The reaction O-H* + Pt(MeCp)Me3 → O-Pt(MeCp)Me2* + CH4 (first ligand exchange) on hydroxylated α-Al₂O₃(0001) with 15.3 bridging OH per nm² (1.37 nm² cell) was studied in r²SCAN+rVV10, where its new Pt-O bond length in the product equals 2.23 Å.